Simulation summary

With r2SCAN, we obtain for AuPdY (#107) a volume of 20.0 Å³/atom.
Calculations on TlAg2TcBr8 (P-1) with r²SCAN+rVV10 yield a volume of 28.3 Å³/atom.
Calculations on Cu3Ni4V (#139) with r2SCAN yield a volume of 11.1 Å³/atom.
Calculations on Cs2KCu2Br7 (I4/mmm) with r²SCAN+rVV10 yield a volume of 30.2 Å³/atom.
With r²SCAN+rVV10, we obtain for BiCa3P (#167) a volume of 31.0 Å³/atom.
With r2SCAN, we obtain for CsTlPdF6 (Imma) a volume of 18.7 Å³/atom.
Calculations on Sb3Se6Y (#11) with r²SCAN+rVV10 yield a volume of 27.7 Å³/atom.
With r2SCAN, we obtain for TeZr2 (#12) a volume of 23.4 Å³/atom.
Calculations on AuC2CoV4 (#187) with r2SCAN yield a volume of 11.7 Å³/atom.
With r2SCAN, we obtain for AgMg4Pd (#123) a volume of 18.4 Å³/atom.
Calculations on Cu4TiZn8 (#139) with r2SCAN yield a volume of 13.5 Å³/atom.
With r2SCAN, we obtain for EuGe3 (P63/mmc) a volume of 21.7 Å³/atom.
Calculations on InRu2Zr (#123) with r2SCAN yield a volume of 16.7 Å³/atom.
With r2SCAN, we obtain for Ca2Mn2C3 (C2/m) a volume of 13.2 Å³/atom.
Calculations on Cl5CrRb2 (#123) with r²SCAN+U+rVV10 yield a volume of 29.1 Å³/atom.
Calculations on La2Pt4RhSn3 (#115) with r2SCAN yield a volume of 21.5 Å³/atom.
With r2SCAN, we obtain for K2PdH6 (Fm-3m) a volume of 14.9 Å³/atom.
Calculations on Pt12Sn3W (#123) with r2SCAN yield a volume of 16.1 Å³/atom.
Calculations on AgFS (#2) with r2SCAN yield a volume of 17.1 Å³/atom.
With r²SCAN+rVV10, we obtain for C4H9CuNO3 (#14) a volume of 8.1 Å³/atom.
With r2SCAN, we obtain for GaMo3S8V (#160) a volume of 17.9 Å³/atom.
Calculations on 2H-LiNbSe2 (P63/mmc) with r2SCAN yield a volume of 18.2 Å³/atom.
With r2SCAN, we obtain for Sm4Pd4Si3 (C2/c) a volume of 20.1 Å³/atom.
With r2SCAN, we obtain for FeLa2RhSi2 (#115) a volume of 21.0 Å³/atom.
Calculations on LaZnAsSe (R-3m) with r²SCAN+rVV10 yield a volume of 26.5 Å³/atom.
With r²SCAN+rVV10, we obtain for CeRb3Te6U2 (#12) a volume of 39.4 Å³/atom.
Calculations on BaCaClP (#160) with r²SCAN+rVV10 yield a volume of 29.8 Å³/atom.
With r2SCAN, we obtain for Sc4GaC2Bi (P-6m2) a volume of 18.0 Å³/atom.
Calculations on Au3ClCs6F2 (#12) with r²SCAN+rVV10 yield a volume of 35.9 Å³/atom.
With r²SCAN+rVV10, we obtain for O6P2Sn (#61) a volume of 15.0 Å³/atom.
Calculations on Ni3Pd7 (#12) with r2SCAN yield a volume of 13.9 Å³/atom.
Calculations on Au4SrZn6 (#187) with r2SCAN yield a volume of 18.1 Å³/atom.